Computed values

## a-GaZnO (Ga:Zn = 1:1), O atom (bonded to 1 Ga and 2 Zn; 3.00 Å from the defect) at interstitial H (charge +1; as a hydroxyl; nearest metals Zn at 2.2 Å, Zn at 2.5 Å, Ga at 2.7 Å, Zn at 2.7 Å and Ga at 2.8 Å)
DFT-r2SCAN results
remark: not checked against measurements; a learned potential made the glass; includes a lasting rearrangement of the glass; without the cell's charged background, about 0.2 eV higher per unit of positive charge; with the core hole its sign may differ
initial-state ΔBE(O 1s) vs. the O mean in the defect-free film: -0.20 eV
initial-state O 1s core-level binding energy shift relative to the same atom in the defect-free structure: 0.04 eV

## fluorinated α-Al2O3(1-102), with 8.2 terminal F and 8.2 bridging F per nm², recoil ejection of AlF3 from the surface, kick along the outward normal to the group AlF3 as a whole with ligands that it shared with its neighbours, which has 3 Al-O and 4 F-Al bonds to the surface and whose Al lies 1.57 Å below the highest atom, 1.22 nm² cell at 0 K
r2SCAN molecular dynamics results
remark: not checked against measurements
estimated asymptotic outward kinetic energy of AlF3 for an initial recoil energy of 10.83 eV: 1.04 eV
estimated asymptotic outward kinetic energy of AlF3 for an initial recoil energy of 16.19 eV: 5.66 eV

## step in which adsorbed RhCl(PF3)2 and adsorbed Al react to give adsorbed Rh(PF3)2 and adsorbed AlCl on Rh(211)
harmonic transition-state theory on optB88-vdW//rev-vdW-DF2 results
remark: the same calculation in rev-vdW-DF2 missed its lab check on barriers; the barrier may be far too high, as the path may not begin at the reactant's lowest pose; the path may not begin at the reactant's pose; further bonds break past the saddle
base-10 logarithm of the per-site reverse rate constant in s⁻¹ at 300 °C and unit coverages: 0.9

## a-InGaZnO (In:Ga:Zn = 4:1:1), Ga atom (neighbours O at 1.80, 1.83, 1.84 and 1.96 Å; nearest metal In at 3.06 Å; 2.61 Å from the defect) at an O vacancy (charge +2; the missing O was bonded to 2 In and 1 Ga; nearest metals In at 2.5 Å, Ga at 2.6 Å, In at 2.6 Å, In at 3.2 Å and In at 3.5 Å)
LAK on r2SCAN geometries results
remark: such values missed their lab check; a learned potential made the glass
NQCC C_Q for Ga-71: 24.2 MHz
quadrupolar asymmetry: 0.55